Task: estimate the DFT-r2SCAN result for G-phase Sc₆Ni₁₆Ge₇.
Answer: root-mean-square band velocity at E_F 2.53 10⁵ m/s, plasma frequency ω_p along a 2.84 eV, plasma frequency for light polarized along b 2.84 eV and plasma frequency ω_p along c 2.84 eV

Task: estimate the DFT-r2SCAN result for tetragonal Fe₃Ni₁₃ (No. 123).
Answer: root-mean-square band velocity at E_F 4.56 10⁵ m/s, plasma frequency ω_p along a 6.11 eV, plasma frequency for light polarized along b 6.11 eV and plasma frequency ω_p along c 5.98 eV